Zr2Al2O7 (amorphous), reaction Zr-O + H2O → Zr-OH + H-O of one molecule with one Zr-O bond, initial state with the molecule next to one typical site: 2.06 Å bond, target Zr with 8 O neighbors, leaving O with 3 Zr neighbors, angles to the bond 111° and 121° by r2SCAN+rVV10 (remark: a learned potential made the glass; other bonds change too) -> Bader charge on the attacked Zr atom 2.64 e, atoms-in-molecules (AIM) net charge of the leaving oxygen -1.35 e, Bader charge on the O atom of the molecule -1.43 e, Bader charge of the transferred hydrogen 0.64 e
ZrO2 (amorphous), reaction Zr-O + HCl → Zr-Cl + H-O of one molecule with one Zr-O bond, single representative site, r(Zr–O) = 2.05 Å, 7 O on the target Zr, 3 Zr on the leaving O, angles to the bond 98°/140°, before the molecule is introduced by r2SCAN+rVV10 (remark: a learned potential made the glass) -> Bader charge on the attacked Zr atom 2.67 e, atoms-in-molecules (AIM) net charge of the leaving oxygen -1.34 e
ZrSiO4 (amorphous), reaction Zr-O + H2O → Zr-OH + H-O of one molecule with one Zr-O bond, pre-reaction complex at one 2.09 Å bond chosen for its low TS energy, attacked Zr coordinated by 5 O, leaving O by 3 Zr at 98° and 149° to that bond by r2SCAN+rVV10 (remark: a learned potential made the glass; other bonds change too) -> Bader charge on the attacked Zr atom 2.66 e, atoms-in-molecules (AIM) net charge of the leaving oxygen -1.31 e, Bader charge on the O atom of the molecule -1.34 e, Bader charge of the transferred hydrogen 0.66 e